[HSE06@PBE] orthorhombic Al2YLaO6 (Imm2): calculated E_g^dir = 6.085 eV
[PET-OMAD-S+D3(BJ) (machine-learned potential)] pyrite-type RuS2 (Pa-3), at 3 GPa (remark: without LO-TO splitting): highest Γ-point phonon frequency = 448 cm-1
[MACE-MPA-0 (machine-learned potential)] tetragonal SnTlLiAs2 (P-4m2): elastic tensor component C11 = 22.02 GPa, elastic tensor component C12 = 19.69 GPa, elastic tensor component C13 = 21.55 GPa, elastic tensor component C33 = 46.38 GPa, elastic tensor component C44 = -2.92 GPa
[PBE] Y2Zn3Sb4 (P-43m), at 1 GPa: volume = 32 Å³/atom
[PET-OMat-S (machine-learned potential)] monoclinic ordered PdGe0.25Si0.75 (Pm) (remark: without LO-TO splitting): highest Γ-point phonon frequency = 351 cm-1
[LDA] orthorhombic ordered Sc0.5Al0.5N (Pna2_1), -2.25% biaxial (100) strain at constant perpendicular cell length: average electron effective mass = 1.05 m0
[PBE] In6PAs4Sb (R3): formation enthalpy = -0.2 eV atom⁻¹
[GFN1-xTB (tight binding)] monoclinic VTaTi2C4 (C2/m): bulk modulus B_0 = 247 GPa